DFT results

amorphous InGaZnO4 (cooled at 270 K/ps), Ga atom (bonded to 4 O at 1.82 to 1.89 Å) (the 2nd highest in coupling of 3 such), defect-free, quenched sample 6 / LAK on r²SCAN geometries (remark: such values missed their lab check; a learned potential made the glass) / ⁷¹Ga quadrupole coupling constant (C_Q): 18.5 MHz